{"compound": "CH₂C(C)O* → CHC(C)O* + H* on Mo(111)", "method": "harmonic transition-state theory on rev-vdW-DF2", "remark": "this method missed its lab check on barriers", "base-10 logarithm of the forward reaction rate constant in s⁻¹ at 200 °C": 4.9, "base-10 logarithm of the forward reaction rate constant in s⁻¹ at 300 °C": 6.3, "base-10 logarithm of the forward reaction rate constant in s⁻¹ at 400 °C": 7.3, "log10(k_rev/s⁻¹) at 300 °C, per site at unit coverages": 4.0}
{"compound": "the reaction CCHCHCHCHC* → 2 CHCHC* on Ru(10-15)", "method": "harmonic transition-state theory on RPBE//rev-vdW-DF2", "base-10 logarithm of the forward reaction rate constant in s⁻¹ at 200 °C": 5.5, "base-10 logarithm of the forward reaction rate constant in s⁻¹ at 300 °C": 6.8, "base-10 logarithm of the forward reaction rate constant in s⁻¹ at 400 °C": 7.7, "log10(k_rev/s⁻¹) at 300 °C, per site at unit coverages": 4.6}